Calculated properties

## bare m-ZrO2(-111) surface, C atom (bonded to 2 F and C, and to O of the surface) of intact adsorbed hexafluorobutadiene, surface coverage 0.75 nm⁻²
r2SCAN+rVV10 results
remark: at best metastable, as a reacted form is lower
shortest bond length C-F: 1.36 Å
longest bond length C-F: 1.44 Å
bond length C-C: 1.52 Å
bond length C-O (to the surface): 1.33 Å
height above the adsorbate-free surface's top heavy atom: 1.1 Å